alpha-cristobalite SiO2 (101) surface carrying 4.9 × 10¹⁴ single silanols/cm², band of the bend of OH bonded to Si (mixed with the Si-O stretch of OH bonded to Si; motion of the slab's own bonds; 2 modes per cell) at the reacting site before the step O-H* + SiMe3(NMe2) → O-SiMe3* + HNMe2, lateral cell size 1.6 nm²; HSE06-D3(BJ) (remark: such values missed their lab check in r2SCAN+rVV10); harmonic wavenumber (intensity-weighted mean) 986 cm-1
a-Si3N4 surface model with NH2 and NH terminations (areal densities of 4.3 and 4.3 nm⁻², respectively), gain peak (mostly the C-H stretch of CH3 bonded to N) in the infrared difference spectrum (after less before, reacting groups only, field normal to the surface, 20 cm-1 line width) of the step N-H* + Hf(NMe2)4 → N-Hf(NMe2)3* + HNMe2, lateral cell size 1.2 nm²; r2SCAN+rVV10 (remark: such values missed their lab check in r2SCAN+rVV10; one small patch, and a learned potential made the glass; the product may have lower forms); harmonic wavenumber 3062 cm-1
4H-CSi, C-O pair (C_Si–O_C), 4H polytype, charge +1, spin 1/2, on the hexagonal site of C and the quasi-cubic site of Si, about Cs symmetry, nucleus: C with 1 C at 1.56 Å and 3 Si at 1.91 to 1.95 Å, 1.56 Å from the atom with the most spin, mean of 3 alike; DD-PBE0 on HSE06 geometries; isotropic ¹³C hyperfine coupling a -19.6 MHz; axial ¹³C hyperfine coupling b (A∥ = a + 2b) 2.22 MHz; net spin on the atom (in its Voronoi cell) 0.022 electrons
iodine loss from adsorbed SiHI3 (SiHI3* → SiHI2* + I*) on the Mo/Si-terminated (110) slab of tetragonal MoSi2; rev-vdW-DF2 (remark: it probably has a faster way to split; further bonds break past the saddle); I-Si distance in the transition state (breaking bond) 3.67 Å; magnitude of the transition state's imaginary frequency (rigid slab) 16 cm-1; net Bader charge on the adsorbate in the transition state -0.73 e; zero-point correction to the forward barrier -0.02 eV
[Ti(H3SiO4)2(OH)3(H2O)]⁻(aq), octahedral, singlet, ligand bound by 2 O, protonated at O ×6; ligand, in any protonation state: silicate; ωB97M-V/SMD//B3LYP-D4 with no outer waters; intrinsic atomic orbital charge on Ti 1.50 e; mean intrinsic atomic orbital charge per H3SiO4 ligand -0.68 e; intrinsic atomic orbital charge on the water ligand 0.14 e; mean intrinsic atomic orbital charge per hydroxide ligand -0.43 e; intrinsic atomic orbital charge on the most positive H 0.430 e
formation of cyclo[C(CH2CH3)CH2CH2CHCH]* and H* from cyclo[C(CH2CH3)CH2CH2CH2CH]* on the Rh(100) facet; rev-vdW-DF2 (remark: not checked against measurements); reaction energy (each species adsorbed separately) -0.38 eV
the reaction SiI* → I* + Si* on Si-terminated HfSi(210) (axes b < c < a); optB88-vdW//rev-vdW-DF2 (remark: not checked against measurements); reaction energy (each species adsorbed separately) -0.33 eV
baddeleyite (O2Zr), Nb-vacancy pair (Nb_Zr–V_O), charge -2, spin 1/2, on the O site with 4 Zr at a mean 2.21 Å, about C1 symmetry, nucleus: Nb with 6 O at 2.07 to 2.36 Å, part of the defect and with the most spin; hybrid DFT (HSE06) (remark: not checked against measurements); quadrupole coupling eQVzz/h of ⁹³Nb -19.6 MHz; field-gradient asymmetry η 0.87
C-type O3Y2, interstitial Fe (Fe_i) diffusion, path: the lowest for long-range travel, charge 0; DFT (r2SCAN) (remark: a rival form or path lies close; the supercell may bias an open shell's anisotropy; not checked against measurements); lowest principal value of the saddle's elastic dipole less the ground state's orientation average (positive if it expands the crystal) -3.9 eV; middle principal value of the saddle's elastic dipole less the ground state's orientation average (positive if it expands the crystal) 4.0 eV; highest principal value of the saddle's elastic dipole less the ground state's orientation average (positive if it expands the crystal) 6.2 eV
Hf2Si2O5N2 (amorphous), one He atom; r2SCAN on r2SCAN+rVV10 geometries (remark: not checked against measurements; a learned potential made the glass; in some cells a structure isn't fully relaxed); solution energy at the lowest site (from the free gas, negative if bound, median over 5 cells) 0.04 eV
reaction HCOOH* → HCOO* + H* on Ru(0001) precovered with 1.3 COD per nm², 1.59 nm² cell, cod: 1,5-cyclooctadiene; harmonic transition-state theory on optB88-vdW//rev-vdW-DF2 (remark: the same calculation in rev-vdW-DF2 missed its lab check on clean surfaces' barriers); log10 of the forward rate constant in s⁻¹ (200 °C) 12.2; log10 of the forward rate constant in s⁻¹ (300 °C) 12.4; log10 of the forward rate constant in s⁻¹ (400 °C) 12.5; log10 of the backward rate constant in s⁻¹ (300 °C, per site at unit coverages) 2.4
HfO2, PKA on the Hf sublattice, baddeleyite-type P2_1/c (a < b < c, β = 99°), 7-fold coordinated by O, 192 atoms, T = 0 K, PKA direction [-0.66 0.46 -1], 10° from the direction toward a bonded neighbour, passing 0.4 Å from the O atom 2.2 Å ahead, one run at E_PKA = 61.6 eV; PBEsol on r2SCAN geometries (remark: not checked against measurements); potential energy over the perfect crystal's (at the trajectory's highest frame) 42.21 eV